First-principles data

Task: estimate the DFT (r2SCAN) result for O_N–O_N in AlN (lowest formation energy configuration for each q) (remark: the pair may not be bound; not checked against measurements).
Answer: minimum principal component of the elastic dipole tensor, charge state +2, Fermi level at the valence band maximum (positive for expansion) -7.6 eV, P_2 (principal elastic dipole components ordered P_1 ≤ P_2 ≤ P_3, positive = expansive), q = +2, E_F = E_VBM -6.9 eV and largest principal value of the elastic dipole tensor in charge state +2 with the Fermi level at the VBM (positive for lattice expansion) 9.6 eV

Task: estimate the transition-state theory on ωB97M-V//r2SCAN+rVV10 result for the reaction C4H9S* + H* → BuSH at a full inhibitor layer of butanethiol (bound by BuSH + OH* → C4H9S* + H2O; 2.7 per nm²) on a-TiO2 with a surface OH coverage of 4.1 per nm² (1.46 nm² periodic slab model) (remark: r2SCAN+rVV10 missed its lab check on layers' densities and losses; one patch of a glass that a learned potential made; the reference surface relaxed to a lower form).
Answer: Arrhenius activation energy for desorption of the gaseous product at 250 °C 0.92 eV and log10 k in s⁻¹ for the product desorption step at 250 °C 8.7

Task: estimate the DFT (r2SCAN) result for 1L-NbOI2 (NbOI2-type) (relaxed from a polar initial structure) (remark: not checked against measurements).
Answer: VB edge position relative to E_vac on the upper side -5.522 eV and vacuum-aligned CBM (top-side vacuum reference) -4.346 eV

Q: What does HSE06 ΔSCF on r2SCAN geometries give for Na_i–Ga_Si in Si (charge 0, atom: Na with 1 Ga at 2.50 Å and 9 Si at 2.53 to 2.79 Å, part of the defect) (remark: such values missed their lab check, which had only other elements; one k-point can split like atoms by about 0.3 eV)?
A: The Na 1s core-level binding energy shift relative to interstitial Na in charge state +1 is -0.52 eV.

Q: What does r2SCAN+rVV10 give for Fe in place of Ti paired with a vacancy of O at the head-to-tail 90° domain wall on (101) in tetragonal PbTiO3 (charge +1, defect at (0.5, 0.5, 0.5) and (0, 0.5, 0.5) of the non-polar parent's cell, one defect per 89 Å² of wall) (remark: not checked against measurements; the periodic cell distorts the wall's potential step; uncorrected for its images' field, which can attract the wall; a lower bound)?
A: The overall DW propagation barrier across the defect site (easier direction) is 0.163 eV and the overall DW propagation barrier across the defect site (harder direction) is 0.302 eV.

Task: estimate the PBEsol ΔSCF on HSE06 geometries result for an N atom (bonded to 1 H at 1.03 Å and 3 Si at 1.80 to 1.83 Å; bonded to the added H; 1.9 Å into the amorphous Si4O5N2 from the interface) at interstitial H (charge +1; 1.7 Å into the amorphous Si4O5N2 from the interface) in a stack of Si4O5N2 on Si(001) (remark: atoms' shifts narrowly missed their lab check; one small model of the interface).
Answer: ΔE_B(N 1s) referenced to the average line position inside the a-Si4O5N2 layer without the defect 1.90 eV, initial-state contribution to the N 1s core-level shift relative to the mean line position inside defect-free amorphous Si4O5N2 1.95 eV and final-state contribution to the N 1s core-level shift relative to the mean line inside defect-free amorphous Si4O5N2 -0.05 eV

Task: estimate the r2SCAN + Kubo-Greenwood on PBEsol geometries result for randomly placed N vacancies in W2N in I41/amd (12.0 per 100 lattice sites, or 36% of the N sites, atoms at rest, averaged over directions) (remark: not checked against measurements).
Answer: residual (zero-temperature) resistivity 93.4 uOhm cm and residual resistivity per unit defect concentration 7.8 μΩ cm per % of sites

Task: estimate the rev-vdW-DF2 result for an adlayer of chd on Al-terminated RuAl(100) (1.61 nm² cell, chd: 1,3-cyclohexadiene).
Answer: Φ(θ = 2.5 nm⁻²) 3.63 eV and Δq_Bader per adsorbate (mean, negative for electron gain) at 2.5 nm⁻² -1.54 e